| compound | space group | theory | lowest optical-branch frequency at the BZ center (negative for an imaginary mode) [cm-1] |
|---|---|---|---|
| PtW₅ | Cmmm, no. 65 | GGA-PBEsol | 49.57 |